First-principles data

Q: What does ωB97M-V/SMD//B3LYP-D4 with 12 explicit outer waters and a learned potential's vibrations give for the aqueous conversion of [MnCl3(H2O)2]⁻ (trigonal bipyramidal, sextet) to [MnCl3(H2O)3]⁻ (octahedral, sextet) (equation balanced using liquid H2O) (remark: not checked against measurements; unsure by about 10 kJ/mol)?
A: The standard Gibbs free energy change at 25 °C is 2.0 kJ/mol.

Q: What does LC-ωPBE-D3(BJ)/SMD//B3LYP-D4 with no outer waters give for the aqueous conversion of [TaF5(H2O)2] (capped octahedral, singlet) to [TaF5(H2O)] (octahedral, singlet) (equation balanced using liquid H2O) (remark: not checked against measurements)?
A: The standard Gibbs free energy change at 25 °C is -27.9 kJ/mol.

Task: estimate the r²SCAN-D4/SMD//B3LYP-D4 with no outer waters result for the aqueous conversion of [Ru(N2H4)(H2O)5]³⁺ (octahedral, doublet, ligand bound by 1 amine N) to [Ru(N2H5)(OH)(H2O)4]³⁺ (octahedral, doublet, ligand bound by 1 amine N, protonated at amine N) (balanced by liquid water; ligand, in any protonation state: hydrazine) (remark: not checked against measurements).
Answer: standard Gibbs free energy change at 25 °C -15.4 kJ/mol

Q: What does LC-ωPBE-D3(BJ)/SMD//B3LYP-D4 with no outer waters give for the aqueous conversion of [TiCl(OH)4]⁻ (trigonal bipyramidal, singlet) to [TiOCl(OH)2(H2O)2]⁻ (octahedral, singlet) (equation balanced using liquid H2O) (remark: not checked against measurements)?
A: The standard Gibbs free energy change at 25 °C is 21.4 kJ/mol.